{"compound": "K5AgAs2", "space_group": "R-3m", "method": "PET-OMat-S+D3(BJ) (machine-learned potential)", "enthalpy of formation [eV atom⁻¹]": -0.37}
{"compound": "ordered Ba0.5Ca0.5Ta0.5Nb0.5O3", "space_group": "F-43m", "method": "r2SCAN", "enthalpy of formation [eV atom⁻¹]": -3.06}
{"compound": "MgPb3Se3Te", "space_group": "Pmm2", "method": "HSE06", "calculated direct band gap [eV]": 0.633, "median energy of optical transitions [eV]": 3.155}
{"compound": "ordered Ti0.5Zr0.5SSe", "space_group": "C2/m", "method": "BEEF-vdW", "cell volume per atom [Å³/atom]": 24.5}